r²SCAN+rVV10 with HSE06 band edges gives the Hg vacancy in Cd1 Hg1 Se1 Te1 (R3m, rhombohedral) (remark: further charges may be stable) a transition level above valence band (0/-2) of 0.15 eV and a transition level below conduction band (0/-2) of 0.25 eV.

HSE gives a S antisite on the Hg site in ordered Hg₀.₅Cd₀.₅S (Pna2₁, orthorhombic) a transition level above valence band (+2/+1) of 0.38 eV, a transition level below conduction band (+2/+1) of 0.94 eV, a transition level above valence band (+1/0) of 0.61 eV and a transition level below conduction band (+1/0) of 0.71 eV.

PBE0 predicts that Y incorporated on the Zr sublattice complexed with Sr incorporated on the Zr sublattice in baddeleyite (ZrO₂) (remark: the host may rearrange around Sr_Zr–Y_Zr(0); the host may rearrange around Sr_Zr–Y_Zr(-1)) has a transition level above valence band (0/-1) of 1.25 eV.

r²SCAN+rVV10 with HSE06 band edges gives Dy incorporated on the In sublattice in In2 Se3 (Imm2, orthorhombic) (remark: 4f levels left out) a transition level above valence band (+1/0) of 0.12 eV and a transition level below conduction band (+1/0) of 1.02 eV.

PBE0 gives Li incorporated on the Mg sublattice complexed with Al incorporated on the Mg sublattice in B1 MgO a transition level above valence band (+1/0) of 0.43 eV.

HSE gives an interstitial Mn atom complexed with substitutional Ga in diamond cubic Si (Fd3̄m, cubic) a transition level above valence band (+1/0) of 0.89 eV and a transition level below conduction band (+1/0) of 0.25 eV.

HSE gives C incorporated on the O sublattice in Li1 O2 Sc1 (I4₁/amd, tetragonal) a transition level above valence band (0/-1) of 3.22 eV, a transition level below conduction band (0/-1) of 2.54 eV, a transition level above valence band (-1/-2) of 3.79 eV and a transition level below conduction band (-1/-2) of 1.96 eV.

r²SCAN+rVV10 with HSE06 band edges gives an Ag antisite on the Zn site in Ag1 In1 Se3 Zn1 (Cm, monoclinic) a transition level above valence band (0/-1) of 0.26 eV and a transition level below conduction band (0/-1) of 0.69 eV.

r²SCAN with HSE06 band edges gives Li incorporated on the Ca sublattice in Ca1 Mg1 Se2 (R3̄m, rhombohedral) (remark: further charges may be stable) a transition level above valence band (0/-1) of 0.19 eV and a transition level below conduction band (0/-1) of 3.18 eV.

HSE predicts that F incorporated on the S sublattice in Ca1 O1 S1 Zn1 (P6₃mc, hexagonal) has a transition level above valence band (+1/-1) of 2.59 eV and a transition level below conduction band (+1/-1) of 1.45 eV.

r²SCAN+rVV10 with HSE06 band edges predicts that F on Se's site in Li2SnSe3 (Cc) (site 4a at 0.29 0.42 0.9) has a transition level above valence band (0/-1) of 1.29 eV and a transition level below conduction band (0/-1) of 0.91 eV.

r²SCAN with HSE06 band edges predicts that N on S's site in Cu2MgSnS4 (I-42m) has a transition level above valence band (0/-1) of 0.21 eV and a transition level below conduction band (0/-1) of 1.27 eV.

HSE gives a Ge antisite on the Sc site in thortveitite-type Sc₂Ge₂O₇ (remark: The perfect crystal gains by a distortion that a defect or a carrier set off in another calculation, so it is probably unstable at 0 K, and these numbers are for the undistorted form) a transition level above valence band (+1/-1) of 4.04 eV and a transition level below conduction band (+1/-1) of 2.29 eV.

r²SCAN+rVV10 with HSE06 band edges gives N incorporated on the O sublattice in Ba1 H2 O4 Sn2 (P2₁/m, monoclinic) (site multiplicity 2, Wyckoff letter e, coordinates 0.79 0.25 0.71) (remark: further charges may be stable) a transition level above valence band (0/-1) of 0.83 eV and a transition level below conduction band (0/-1) of 1.82 eV.

r²SCAN gives an interstitial F atom complexed with F incorporated on the C sublattice in 4H-SiC (P6₃mc, hexagonal) (remark: at or just beyond a band edge in HSE06) a transition level above valence band (0/-1) of 2.72 eV.

r²SCAN with HSE06 band edges gives interstitial N in Al2 Ga1 N3 (Cc, monoclinic) (remark: further charges may be stable) a transition level above valence band (0/-1) of 2.98 eV and a transition level below conduction band (0/-1) of 1.58 eV.

HSE predicts that Br on S's site in TlSbP2S6 (P21) (site 2a at 0.33 0.42 0.0) has a transition level above valence band (+1/-1) of 1.56 eV and a transition level below conduction band (+1/-1) of 1.08 eV.

HSE gives N incorporated on the O sublattice in russellite Bi₂WO₆ (4a (0.23, 0.27, 0.85)) (remark: further charges may be stable) a transition level above valence band (+3/+2) of 0.42 eV, a transition level below conduction band (+3/+2) of 2.93 eV, a transition level above valence band (+2/-1) of 1.44 eV and a transition level below conduction band (+2/-1) of 1.92 eV.

HSE predicts that Sn incorporated on the Bi sublattice in Al5 Bi3 O12 (Ia3̄d, cubic) has a transition level above valence band (+1/-1) of 2.29 eV and a transition level below conduction band (+1/-1) of 2.07 eV.

DD-RSH-CAM predicts that Co incorporated on the Sn sublattice in Al1 Cu1 Se4 Sn1 (I4̄, tetragonal) (remark: further charges may be stable) has a transition level above valence band (0/-2) of 0.73 eV and a transition level below conduction band (0/-2) of 1.25 eV.

DD-RSH-CAM gives interstitial H in PtGeSe (Pca21) a transition level above valence band (+1/0) of 0.65 eV and a transition level below conduction band (+1/0) of 0.00 eV.

HSE gives F on S's site next to a vacancy of Mo in 2H-MoS2 (P63/mmc) (remark: F_S–v_Mo(-3) may not be converged; at or just beyond a band edge in HSE06) a transition level above valence band (-2/-3) of 1.45 eV and a transition level below conduction band (-2/-3) of -0.01 eV.

DD-RSH-CAM predicts that interstitial In in Br3 In1 (R3̄, rhombohedral) (remark: further charges may be stable) has a transition level above valence band (+3/+1) of 2.55 eV, a transition level below conduction band (+3/+1) of 2.54 eV, a transition level above valence band (+1/-1) of 4.10 eV and a transition level below conduction band (+1/-1) of 0.99 eV.

r²SCAN with HSE06 band edges gives F on O's site in LiHo3Ge2O8F2 (C2/c) (site 8f at 0.23 0.41 0.67) (remark: 4f levels left out) a transition level above valence band (+1/-1) of 4.33 eV and a transition level below conduction band (+1/-1) of 1.85 eV.

HSE gives F incorporated on the O sublattice in baddeleyite-type TiO₂ (site multiplicity 4, Wyckoff letter e, coordinates 0.44 0.18 0.65) (remark: further charges may be stable) a transition level above valence band (+1/0) of 3.26 eV and a transition level below conduction band (+1/0) of 0.58 eV.

r²SCAN with HSE06 band edges gives a Bi antisite on the Ir site in Bi1 Ga1 Ir2 S6 (P2₁/m, monoclinic) (site multiplicity 2, Wyckoff letter e, coordinates 0.46 0.25 0.35) (remark: further charges may be stable) a transition level above valence band (+2/+1) of 0.37 eV, a transition level below conduction band (+2/+1) of 1.27 eV, a transition level above valence band (+1/0) of 0.64 eV and a transition level below conduction band (+1/0) of 1.01 eV.

DD-RSH-CAM predicts that the O vacancy in Bi1 C1 Ca1 F1 O4 (Pcca, orthorhombic) (4d site at (0.25, 0, 0.0)) (remark: further charges may be stable; The perfect crystal gains by a distortion that a defect or a carrier set off in another calculation, so it is probably unstable at 0 K, and these numbers are for the undistorted form) has a transition level above valence band (+2/0) of 3.94 eV and a transition level below conduction band (+2/0) of 1.65 eV.

r²SCAN with HSE06 band edges gives Li incorporated on the Zn sublattice in Ag2 In2 S5 Zn1 (Cm, monoclinic) a transition level above valence band (0/-1) of 0.12 eV and a transition level below conduction band (0/-1) of 1.12 eV.

r²SCAN with HSE06 band edges predicts that Mg on Na's site in NaPbB5O9 (P21/c) (remark: further charges may be stable) has a transition level above valence band (+1/0) of 4.19 eV and a transition level below conduction band (+1/0) of 1.75 eV.

r²SCAN with HSE06 band edges gives the Nb vacancy in Ca4 Nb2 O9 (P2₁/c, monoclinic) (site multiplicity 4, Wyckoff letter e, coordinates 0.33 0.51 0.16) a transition level above valence band (-3/-5) of 3.12 eV and a transition level below conduction band (-3/-5) of 1.83 eV.

r²SCAN with HSE06 band edges gives C incorporated on the Bi sublattice in Bi1 Mg3 N1 (Pm3̄m, cubic) a transition level above valence band (+1/0) of 0.10 eV, a transition level below conduction band (+1/0) of 1.16 eV, a transition level above valence band (0/-1) of 0.45 eV and a transition level below conduction band (0/-1) of 0.81 eV.

DD-RSH-CAM predicts that the Si vacancy in Na1 Si1 (C2/c, monoclinic) (8f lattice site located at 0.06, 0.2, 0.69) has a transition level above valence band (-1/-2) of 1.81 eV and a transition level below conduction band (-1/-2) of 0.03 eV.